Simulation summary

bare Ru(0001), reaction [C2H3O2]* + HfI4 → I* + [C2H3O2]HfI3* at a full inhibitor layer of acetic acid (bound by AcOH → C2H3O2* + ½ H2; 7.6 per nm²), less one molecule per cell,, 1.57 nm² cell | rev-vdW-DF2//r²SCAN+rVV10 (remark: not checked against measurements; a higher saddle may lie on the way; the top may be a constrained point on the way into the layer) | ΔETS (vs. separated reactants): 0.23 eV